Calculated properties

thermal ALD of CuAl2 on Al-terminated θ-CuAl2(001) from Cu(hfac)(cod), then AlI3, then H2, doses: 10 Pa for 2 s then 100 Pa for 10 s then 100 Pa for 10 s, with 5 s purges, cod: 1,5-cyclooctadiene, hfac: hexafluoroacetylacetonate
functional: a mean-field microkinetic model on rev-vdW-DF2 (worse than guessing on published processes)
remark: this model missed its lab check; the precursor already loosens a ligand as it lands; the model has no sink for the precursor's carbon, so any that stays limits growth; saturation is unsure, as dense layers rebuild the surface; no growth of CuAl2, with solid Al2O3 favoured; that may be false, as this functional puts deposition too far uphill
net Al growth per cycle at 200 °C: -0.014 atoms/nm²
net Cu growth per cycle at 200 °C: 0.00 atoms/nm²

Ti(C<sub>6</sub>H<sub>6</sub>)<sub>2</sub>/Al(CH<sub>3</sub>)<sub>3</sub>/H<sub>2</sub> thermal ALD of Al<sub>3</sub>Ti (dosed in that order) on Al-terminated Al<sub>3</sub>Ti(110), doses: 10 Pa for 2 s then 100 Pa for 10 s then 100 Pa for 10 s, with 5 s purges
functional: a mean-field microkinetic model on r²SCAN+rVV10//rev-vdW-DF2 (worse than guessing on published processes)
remark: this model missed its lab check; the model has no sink for the precursor's carbon, so any that stays limits growth; saturation is unsure, as dense layers rebuild the surface; the cycles deposit an excess of the co-reactant's metal, with solid C favoured; the co-reactant alone keeps depositing its own metal
net Al growth per cycle at 400 °C: 33 atoms/nm²